Calculated properties

Calculations on the (11-20) surface plane of Nb4GeC2Sb in P-6m2, no. 187 (8.2 Å thick layer) with vdW-DF2 yield a D(E) averaged from about 0.2 eV below to about 0.2 eV above EF of 0.710 states/eV per atom.
With r²SCAN, we obtain for the (010) surface plane of WPt2Ge3 in Pmc21, no. 26 (9.3 Å thick layer) a D(E) averaged from about 0.2 eV below to about 0.2 eV above EF of 0.620 states/eV per atom.
Calculations on a (100) film of ScAu8Ag2 (about 14 Å thick (on the ordered crystal's own axes)) with HSE (remark: doubtful) yield a D(E) averaged from about 0.2 eV below to about 0.2 eV above EF of 0.228 states/eV per atom.
With HISS, we obtain for CaRhAsF in P4/nmm, no. 129 a D(E) averaged from about 0.2 eV below to about 0.2 eV above EF of 0.315 states/eV per atom.
With HSEsol, we obtain for the (110) surface of Ta2MoMn in P4/mmm (4.4 Å film) a D(E) averaged from about 0.2 eV below to about 0.2 eV above EF of 0.681 states/eV per atom, a spin polarization P close to the Fermi level of -42.11 % and a largest atomic spin magnetic moment of 3.768 μB.
With r²SCAN, we obtain for the (110) surface plane of AuAgSb in F-43m, no. 216 (13.6 Å thick layer) a D(E) averaged from about 0.2 eV below to about 0.2 eV above EF of 0.384 states/eV per atom.
With HSE, we obtain for the (001) surface of BaIn4Ge2 in P42/mnm (11.2 Å film) a D(E) averaged from about 0.2 eV below to about 0.2 eV above EF of 0.411 states/eV per atom.
Calculations on the (100) surface of YTiIr2Al in I-4m2 (4.0 Å film) with SOGGA (remark: doubtful) yield a D(E) averaged from about 0.2 eV below to about 0.2 eV above EF of 0.764 states/eV per atom.
With rMS-RPBEl, we obtain for a slab model of the (10-10) surface of LiYCu2P2 (thickness ~14 Å, Au replacing the outermost Cu atoms) a D(E) averaged from about 0.2 eV below to about 0.2 eV above EF of 0.144 states/eV per atom.
Calculations on TaNbSi in Fmmm, no. 69 with vdW-DF2 yield a D(E) averaged from about 0.2 eV below to about 0.2 eV above EF of 0.629 states/eV per atom.
Calculations on the (010) surface plane of Nb2NiAs in P21/m, no. 11 (5.4 Å thick layer) with GGA-PBEsol yield a D(E) averaged from about 0.2 eV below to about 0.2 eV above EF of 0.930 states/eV per atom.
With r2SCAN+SOC, we obtain for the (001) surface plane of Pt2Pd2Sn in C2/m, no. 12 (13.3 Å thick layer) a D(E) averaged from about 0.2 eV below to about 0.2 eV above EF of 0.674 states/eV per atom.
With GGA-PBEsol, we obtain for SrZn in Pnma, no. 62 a D(E) averaged from about 0.2 eV below to about 0.2 eV above EF of 0.884 states/eV per atom.
Calculations on the (110) surface plane of MgSc2Ni in P4/mmm, no. 123 (6.8 Å thick layer) with DFT-LDA yield a D(E) averaged from about 0.2 eV below to about 0.2 eV above EF of 0.935 states/eV per atom.
With GGA-PBEsol, we obtain for the (100) surface plane of Nb5Sn in Cmmm, no. 65 (6.9 Å thick layer) a D(E) averaged from about 0.2 eV below to about 0.2 eV above EF of 1.094 states/eV per atom.
Calculations on ScAgZn2 in F-43m, no. 216 with HSE03 yield a D(E) averaged from about 0.2 eV below to about 0.2 eV above EF of 0.347 states/eV per atom and an average electron speed at the Fermi level of 6.845 10⁵ m/s.